Calculated properties

Task: estimate the HSE06 result for a defect pair of substitutional P and substitutional Bi in germanium (at the measured lattice, charge +1, spin 1/2, about Cs symmetry, nucleus: Bi with 3 Ge at 2.70 Å and 1 P at 2.76 Å, part of the defect, 2.76 Å from the atom with the most spin) (remark: this charge is never the stable one).
Answer: net spin within the atom's Voronoi cell 0.126 electrons, local s-channel spin population (PAW-sphere projection) 0.063 electrons, site-projected net spin of p character (PAW sphere) 0.031 electrons and d-projected spin magnetization within the atom's PAW sphere 0.003 electrons

Q: What does DD-PBE0 on HSE06 geometries give for C on O's site next to W on Hf's site in monoclinic HfO2 (P21/c) (charge +1, spin 1/2, on the O site with 4 Hf at a mean 2.20 Å, about C1 symmetry, nucleus: W with 6 O at 1.89 to 2.25 Å and 1 C at 1.91 Å, part of the defect, 1.91 Å from the atom with the most spin) (remark: this charge is never the stable one)?
A: The net spin within the atom's Voronoi cell is -0.020 electrons.

Q: What does DD-PBE0 on HSE06 geometries give for a defect pair of W on the Hf site and Si on the Hf site in ordered Hf0.5Zr0.5O2 (Pc) (polar orthorhombic phase, Hf and Zr in alternate (001) planes, charge -1, spin 3/2, about C1 symmetry, nucleus: Zr with 7 O at 2.06 to 2.30 Å, 3.34 Å from the atom with the most spin)?
A: The net spin within the atom's Voronoi cell is 0.014 electrons.

Q: What does r2SCAN on HSE06 geometries give for As on Si's site next to Cl on C's site in 4H-SiC (P63mc) (4H polytype, charge +1, spin 1/2, on the hexagonal site of C and the hexagonal site of Si, about Cs symmetry, nucleus: Si with 4 C at 1.89 to 1.90 Å, 2.65 Å from the atom with the most spin)?
A: The net spin within the atom's Voronoi cell is 0.052 electrons.